With MACE-MPA-0+D3(BJ) (machine-learned potential), we obtain for a neutral O interstitial in HfTi2SnS8 in P2/m (24-atom cell, from the pure elements) an E_form of -1.7 eV.
Calculations on a neutral vacancy on the Cs sublattice in ZrCuCsSe3 in Cmcm, no. 63 (supercell size: 36 atoms, reference: pure elements) with MACE-MPA-0 (machine-learned potential) yield an E_form of 2.1 eV.